First-principles data

Within transition-state theory on ωB97M-V//r2SCAN+rVV10, the reaction [C4H9O3P]H* + HfCl4 → [C4H9O3P]HfCl3* + HCl at a full inhibitor layer of butylphosphonic acid (bound by BuPO3H2 + OH* → PC4H10O3* + H2O; 3.4 per nm²), less one molecule per cell, on a-SiO2 with an OH site density of 4.1 sites/nm² (supercell area 1.45 nm², p_gas = 10 Pa) (remark: not checked against measurements; from a constrained structure, not a true saddle; one patch of a glass that a learned potential made; the constraint may raise the top; the products lie above the transition state; the slab has a lower form; with estimated vibrations) is found to have a kB T² d ln k/dT for the reaction from the adsorbed state at 250 °C of 0.70 eV, a log10 of the forward rate constant from the adsorbed state (s⁻¹) at 250 °C of 6.4 and a log10 γ (γ = reaction probability per collision) at 250 °C of 0.0.